Task: estimate the DFT-LDA result for the (11-20) face of trigonal HfN3TaTi [#156] (9.2 Å thick film).
Answer: density of electronic states g(E) within roughly 0.2 eV on either side of the Fermi level 0.492 states/eV per atom